Calculations on gaseous NMe3 (name: trimethylamine) with ωB97X-D3(BJ) yield a r_min(C–H bond) of 1.101 angstrom, a length of the longest C–H bond of 1.113 angstrom and an internuclear distance of the C–N bond of 1.452 angstrom.

With ωB97X-D3(BJ), we obtain for gaseous PhEt (name: ethylbenzene) a r_min(C–H bond) of 1.095 angstrom, a length of the longest C–H bond of 1.102 angstrom, a C-C bond length (min.) of 1.396 angstrom and a maximum carbon-carbon bond distance of 1.533 angstrom.

Calculations on gaseous nBuSH⁺ (doublet, cation of: 1-butanethiol) with ωB97X-D3(BJ) yield a r_min(C–H bond) of 1.098 angstrom, a length of the longest C–H bond of 1.129 angstrom, a C-C bond length (min.) of 1.517 angstrom, a maximum carbon-carbon bond distance of 1.539 angstrom, an internuclear distance of the C–S bond of 1.789 angstrom and an internuclear distance of the S–H bond of 1.353 angstrom.

With ωB97X-D3(BJ), we obtain for gaseous CH2C≡CH⁺ (singlet, cation of: propargyl radical) a r_min(C–H bond) of 1.077 angstrom, a length of the longest C–H bond of 1.090 angstrom, a C-C bond length (min.) of 1.222 angstrom and a maximum carbon-carbon bond distance of 1.343 angstrom.

With ωB97X-D3(BJ), we obtain for gaseous c-C6H12⁺ (doublet, cation of: cyclohexane) a r_min(C–H bond) of 1.099 angstrom, a length of the longest C–H bond of 1.125 angstrom, a C-C bond length (min.) of 1.493 angstrom and a maximum carbon-carbon bond distance of 1.688 angstrom.

With ωB97X-D3(BJ), we obtain for gaseous MeCH=NH (name: ethanimine) a r_min(C–H bond) of 1.090 angstrom, a length of the longest C–H bond of 1.099 angstrom, a C–C separation of 1.497 angstrom, an internuclear distance of the C–N bond of 1.266 angstrom and an internuclear distance of the N–H bond of 1.020 angstrom.

Calculations on gaseous EtOH (name: ethanol) with ωB97X-D3(BJ) yield a r_min(C–H bond) of 1.092 angstrom, a length of the longest C–H bond of 1.099 angstrom, a C–C separation of 1.515 angstrom, an internuclear distance of the C–O bond of 1.424 angstrom and an internuclear distance of the O–H bond of 0.960 angstrom.

With ωB97X-D3(BJ), we obtain for gaseous AcOEt⁺ (doublet, cation of: ethyl acetate) a r_min(C–H bond) of 1.096 angstrom, a length of the longest C–H bond of 1.106 angstrom, a C-C bond length (min.) of 1.499 angstrom, a maximum carbon-carbon bond distance of 1.506 angstrom, a r_min(C–O bond) of 1.266 angstrom and a length of the longest C–O bond of 1.502 angstrom.

Calculations on gaseous HNMe2 (name: dimethylamine) with ωB97X-D3(BJ) yield a r_min(C–H bond) of 1.092 angstrom, a length of the longest C–H bond of 1.103 angstrom, an internuclear distance of the C–N bond of 1.454 angstrom and an internuclear distance of the N–H bond of 1.012 angstrom.

Calculations on gaseous acnac⁻ (singlet, anion of: the neutral radical of the 4-methylamino-3-penten-2-onato ligand) with ωB97X-D3(BJ) yield a r_min(C–H bond) of 1.091 angstrom, a length of the longest C–H bond of 1.111 angstrom, a r_min(C–N bond) of 1.305 angstrom, a length of the longest C–N bond of 1.446 angstrom, a C-C bond length (min.) of 1.417 angstrom and a maximum carbon-carbon bond distance of 1.539 angstrom.

Calculations on gaseous CF3OCH3⁺ (doublet, cation of: methyl trifluoromethyl ether) with ωB97X-D3(BJ) yield a r_min(C–H bond) of 1.088 angstrom, a length of the longest C–H bond of 1.120 angstrom, a r_min(C–O bond) of 1.364 angstrom, a length of the longest C–O bond of 1.523 angstrom, a r_min(C–F bond) of 1.285 angstrom and a length of the longest C–F bond of 1.300 angstrom.

With ωB97X-D3(BJ), we obtain for gaseous iPrNH2⁺ (doublet, cation of: isopropylamine) a r_min(C–H bond) of 1.098 angstrom, a length of the longest C–H bond of 1.131 angstrom, a distance between bonded carbon atoms of 1.530 angstrom, an internuclear distance of the C–N bond of 1.420 angstrom and an internuclear distance of the N–H bond of 1.021 angstrom.